Computed values

In-Ga-Zn oxide (amorphous, 1:1:4 metal atomic ratio), In atom (bonded to 5 O; 3.97 Å from the defect) at an O vacancy holding one H (charge -1; as H on metal; the missing O was bonded to 1 Ga and 2 Zn; nearest metals Ga at 1.6 Å, Zn at 1.7 Å, Zn at 2.3 Å, Zn at 3.1 Å and Zn at 3.2 Å) | r2SCAN meta-GGA (remark: such values missed their lab check, which had only other elements; a learned potential made the glass; metals trap two of the electrons, and in HSE06 such forms are almost never as stable as charge +1; the sign means little, as η is near 1) | ¹¹⁵In quadrupolar coupling constant C_Q: -181 MHz | quadrupolar asymmetry: 0.93
In-Ga-Zn oxide (amorphous, 5:1:6 metal atomic ratio), In atom (bonded to 6 O; 2.91 Å from the defect) at interstitial H (charge -1; as a hydroxyl; nearest metals Zn at 2.6 Å, In at 2.7 Å, Ga at 2.8 Å, In at 2.9 Å and In at 2.9 Å) | HSE06 on r²SCAN geometries (remark: such values missed their lab check, which had only other elements; a learned potential made the glass; it may ionize in a larger cell; metals trap two of the electrons, and in HSE06 such forms are almost never as stable as charge +1) | ¹¹⁵In quadrupolar coupling constant C_Q: 205 MHz
In-Ga-Zn oxide (amorphous, 1:4:1 metal atomic ratio), In atom (with a share of the trapped electrons; neighbours O at 2.16, 2.20 and 2.28 Å; nearest metal Ga at 2.83 Å; 2.54 Å from the defect) at interstitial H (charge -1; as a hydroxyl; nearest metals Ga at 2.4 Å, Ga at 2.5 Å, In at 2.5 Å, Ga at 3.3 Å and Ga at 3.5 Å) | LAK on r²SCAN geometries (remark: such values missed their lab check, which had only other elements; a learned potential made the glass; the structure isn't a minimum in HSE06; metals trap two of the electrons, and in HSE06 such forms are almost never as stable as charge +1; includes a lasting rearrangement of the glass) | ¹¹⁵In quadrupolar coupling constant C_Q: -270 MHz | quadrupolar asymmetry: 0.43
In-Ga-Zn oxide (amorphous, 5:1:3 metal atomic ratio), In atom (bonded to 6 O at 2.11 to 2.30 Å), undefected host, quenched structure no. 6 | r²SCAN with semicore states (remark: such values missed their lab check, which had only other elements; a learned potential made the glass) | ¹¹⁵In quadrupolar coupling constant C_Q: 189 MHz
In-Ga-Zn oxide (amorphous, 10:1:1 metal atomic ratio), In atom (bonded to 6 O; 3.64 Å from the defect) at interstitial H (charge -1; as a hydroxyl; nearest metals In at 2.5 Å, In at 2.7 Å, In at 2.8 Å, Ga at 2.8 Å and Ga at 2.9 Å) | r2SCAN meta-GGA (remark: such values missed their lab check, which had only other elements; a learned potential made the glass; it may ionize in a larger cell; metals trap two of the electrons, and in HSE06 such forms are almost never as stable as charge +1) | ¹¹⁵In quadrupolar coupling constant C_Q: -99 MHz | quadrupolar asymmetry: 0.15
underdense amorphous InGaZnO4 of density 4.75 g/cm³, In atom (bonded to 6 O; to 5 O without the defect; 3.97 Å from the defect) at an O vacancy (charge +2; the missing O was bonded to 2 In and 1 Ga; nearest metals Ga at 2.1 Å, In at 2.3 Å, In at 3.2 Å, In at 3.2 Å and Zn at 4.0 Å) | HSE06 on r²SCAN geometries (remark: such values missed their lab check, which had only other elements; a learned potential made the glass; includes a lasting rearrangement of the glass; the sign means little, as η is near 1) | ¹¹⁵In quadrupolar coupling constant C_Q: -261 MHz
amorphous In2O3, In atom (with a share of the trapped electrons; neighbours O at 2.12, 2.13, 2.24 and 2.57 Å; nearest metal In at 2.86 Å; 1.87 Å from the defect) at an O vacancy (charge 0; the missing O was bonded to 4 In; nearest metals In at 1.9 Å, In at 2.1 Å, In at 2.3 Å, In at 2.8 Å and In at 3.9 Å) | LAK on r²SCAN geometries (remark: such values missed their lab check, which had only other elements; a learned potential made the glass; the structure isn't a minimum in HSE06; it may ionize in a larger cell) | ¹¹⁵In quadrupolar coupling constant C_Q: -280 MHz | quadrupolar asymmetry: 0.24
amorphous In-Zn oxide (In:Zn = 1:2), In atom (bonded to 5 O; to 6 O without the defect; 2.27 Å from the defect) at an O vacancy (charge 0; the missing O was bonded to 2 In and 2 Zn; nearest metals Zn at 1.5 Å, Zn at 1.6 Å, In at 2.3 Å, In at 2.6 Å and Zn at 2.9 Å) | r2SCAN meta-GGA (remark: such values missed their lab check, which had only other elements; a learned potential made the glass) | ¹¹⁵In quadrupolar coupling constant C_Q: -140 MHz | quadrupolar asymmetry: 0.36